crystal & case & theory & remark & vertical emission energy if radiative (electron capture at charge +1) [eV] & vertical photoionization energy (electron release from charge 0) [eV] \\
\hline
monoclinic HfO2 & pair made of a Ti atom occupying a Hf lattice site and Li in an interstitial position, spin-polarized, total moment 0 μB at charge state +1 and 1 μB at charge state 0 & DD-r2SCAN & such values missed their lab check & 1.74 & 3.96 \\